First-principles data

* tetragonal Au2 Rh1 Sc3 (P4/mmm): r²SCAN states at the Fermi level 0.59 per eV per atom
* trigonal In1 Li2 Sr3 (P-3m1): r²SCAN states at the Fermi level 0.72 per eV per atom
* tetragonal Cu3 Ga1 La2 Zn4 (P-4m2): r²SCAN states at the Fermi level 0.67 per eV per atom
* orthorhombic La2 Pd3 Zn5 (Ibam): r²SCAN states at the Fermi level 0.48 per eV per atom